[r2SCAN+rVV10 with HSE06 band edges] Fd-3m Ge(100) on Fd-3m Si(100), fit 2: valence-band offset (Ge minus Si) = 0.82 eV; vs measured: the interface of Ge with Si: valence band offset = 0.22 eV (in size, strained Si on Ge(001), XPS)
[r2SCAN+rVV10 with HSE06 band edges] HfSiO₄(101)/OsAl₂(101) stack: valence-band offset (HfSiO₄ minus OsAl₂) = -4.43 eV, conduction-band offset (HfSiO₄ minus OsAl₂) = 1.83 eV
[r2SCAN+rVV10 with HSE06 band edges] CaTiO₃(001)/InGaP₂(100) [zincblende (110)] stack: valence-band offset (CaTiO₃ minus InGaP₂) = -3.13 eV, conduction-band offset (CaTiO₃ minus InGaP₂) = -0.98 eV
[r2SCAN+rVV10 with HSE06 band edges] Ag₂SiO₃(001)/Ca₃GeO(100) stack: valence-band offset (Ag₂SiO₃ minus Ca₃GeO) = -2.55 eV, conduction-band offset (Ag₂SiO₃ minus Ca₃GeO) = -1.14 eV